Computed values

wurtzite AlN [P63mc], at 4.5 GPa
functional: GW (G0W0@PBEsol)
calculated electronic band gap: 5.98 eV
measured: AlN (adamantine, P63mc) at ambient pressure: band gap 6.2 eV (300 K)